First-principles data

formula, symmetry, case, theory, remark, result
scandium nickel phosphide ScNi2P2, I4/mmm, "neutral Ni on the Sc site, periodic cell with 25 atoms", HSE06, -, DOS near E_F (about ±0.4 eV) 0.285 states/eV per atom
Ag2AlCu2GaTi2, P-4m2, -, LDA, "doubtful: the cells may differ in a second way, such as a distortion that only some of them made, so their differences needn't come from the stated change", DOS near E_F (about ±0.4 eV) 0.603 states/eV per atom
intermetallic Co2PtCu12Al, C2/m, "neutral Al on the Cu site (next to 1 Al, 3 Co and 8 Cu), periodic cell with 32 atoms", PBEsol, -, DOS near E_F (about ±0.4 eV) 0.631 states/eV per atom; DOS spin polarization near E_F -42.89 %; total magnetic moment per cell 4.531 Bohr magnetons; largest atomic spin magnetic moment 1.332 Bohr magnetons
intermetallic Zr3Pt2AuAl3, P31m, "neutral Au on the Zr site, periodic cell with 54 atoms", r2SCAN, -, DOS near E_F (about ±0.4 eV) 0.491 states/eV per atom
titanium aluminum nitride TiAlN2, I-42d, "neutral Ti on the Al site, periodic cell with 32 atoms", rMS-RPBEl, -, DOS near E_F (about ±0.4 eV) 0.399 states/eV per atom
cobalt nickel silicide Co3NiSi8, P4/mmm, "substitutional Bi on the Si site (next to 2 Co and 2 Ni), sublattice concentration 1/32", LDA, -, DOS near E_F (about ±0.4 eV) 0.282 states/eV per atom
Ge2Si5Sn, P3m1, -, LDA, -, DOS near E_F (about ±0.4 eV) 0.129 states/eV per atom
hafnium silicide Hf3Si2, P4/mbm, "substitutional Cu on the Hf site (6-fold site), sublattice concentration 1/18", rev-vdW-DF2, -, DOS near E_F (about ±0.4 eV) 0.590 states/eV per atom
intermetallic HfPdZn4, P4/mmm, "neutral Pd on the Zn site (8-fold site), periodic cell with 24 atoms", PBEsol, -, DOS near E_F (about ±0.4 eV) 0.462 states/eV per atom
Sc2TiGa9, P4/mmm, "neutral Sc interstitial, 24-atom cell", HISS, -, DOS near E_F (about ±0.4 eV) 0.308 states/eV per atom
tantalum titanium vanadium carbide Ta3TiVC5, R3m, "neutral C monovacancy (site 3 of 5), periodic cell with 40 atoms", HSE06, -, DOS near E_F (about ±0.4 eV) 0.272 states/eV per atom
T′-La4Ni3O8, -, "substitutional Cr on the Ni site (site 1 of 2), sublattice concentration 1/6", r2SCAN, -, DOS near E_F (about ±0.4 eV) 0.107 states/eV per atom; DOS spin polarization near E_F 0.89 %; total magnetic moment per cell 8.014 Bohr magnetons
Mo2S3Se3Ta, Cm, "neutral Se monovacancy (site 2 of 3), periodic cell with 27 atoms", HSE06+D3(BJ), -, DOS near E_F (about ±0.4 eV) 0.269 states/eV per atom
europium iron phosphide EuFe2P2, I4/mmm, -, HSEsol, -, DOS near E_F (about ±0.4 eV) 0.362 states/eV per atom; DOS spin polarization near E_F 29.03 %; largest atomic spin magnetic moment 6.868 Bohr magnetons
Zn3GaAl12, P4/mmm, "neutral Zn vacancy (site 1 of 2), 32-atom cell", PBEsol, -, DOS near E_F (about ±0.4 eV) 0.400 states/eV per atom
palladium chromium telluride PdCr2Te4, I41/amd, -, PBEsol, -, DOS near E_F (about ±0.4 eV) 0.532 states/eV per atom; DOS spin polarization near E_F 19.78 %; largest atomic spin magnetic moment 2.859 Bohr magnetons
Hf5Zn3, P4/mmm, -, MS-B86bl, -, DOS near E_F (about ±0.4 eV) 0.620 states/eV per atom
Hf2Ge, I4/mcm, "Ga substituting for Ge, 1 in 8", r2SCAN, -, DOS near E_F (about ±0.4 eV) 0.444 states/eV per atom
intermetallic Ru2IrCuAl2, P4/mmm, "substitutional Au on the Ru site, sublattice concentration 1/8", r2SCAN-L, -, DOS near E_F (about ±0.4 eV) 0.813 states/eV per atom
intermetallic Ta6Mo5Co, Immm, -, N12, -, DOS near E_F (about ±0.4 eV) 0.665 states/eV per atom
hafnium tantalum niobium nitride Hf4TaNb3N8, Pm, "neutral Ta on the Nb site (site 1 of 3), periodic cell with 32 atoms", r2SCAN, -, DOS near E_F (about ±0.4 eV) 0.247 states/eV per atom
C3Hf2NTi2, R-3m, -, HSE06, -, DOS near E_F (about ±0.4 eV) 0.179 states/eV per atom
GeSi4C2, Cm, -, PBEsol, -, DOS near E_F (about ±0.4 eV) 0.207 states/eV per atom
AsS2SiY4, P2/m, -, PBEsol, doubtful, DOS near E_F (about ±0.4 eV) 0.243 states/eV per atom
molybdenum carbide Mo2C, Pnnm, "neutral Mo monovacancy, periodic cell with 24 atoms", LDA, "doubtful: the average over energy may be far from the value at the Fermi level itself, and can even change the other way", DOS near E_F (about ±0.4 eV) 0.573 states/eV per atom
Mg2Au4AgAl, R-3m, "neutral Mg vacancy, 32-atom cell", r2SCAN+SOC, -, DOS near E_F (about ±0.4 eV) 0.246 states/eV per atom
Heusler Co2MnGa, Fm-3m, "W substituting for Ga, 1 in 8", r2SCAN, -, DOS near E_F (about ±0.4 eV) 0.660 states/eV per atom; DOS spin polarization near E_F 12.48 %; total magnetic moment per cell 37.02 Bohr magnetons; largest atomic spin magnetic moment 3.240 Bohr magnetons
ScSe, P-6m2, -, PBEsol, -, DOS near E_F (about ±0.4 eV) 0.997 states/eV per atom
V7Ni6, R-3m, "Nb substituting for V (6-fold site), 1 in 28", HSE12s, -, DOS near E_F (about ±0.4 eV) 0.782 states/eV per atom
intermetallic VW, Pm-3m, "neutral B interstitial defect, periodic cell with 32 atoms", LDA, -, DOS near E_F (about ±0.4 eV) 0.796 states/eV per atom
Ge7Ni3Pt5Si, Pm, "substitutional Al on the Ge site (site 7 of 7), sublattice concentration 1/21", r2SCAN+rVV10, -, DOS near E_F (about ±0.4 eV) 0.281 states/eV per atom
barium palladium gold boride Ba2Pd6AuB, R-3m, "neutral B monovacancy, periodic cell with 40 atoms", r2SCAN+rVV10+SOC, -, DOS near E_F (about ±0.4 eV) 0.363 states/eV per atom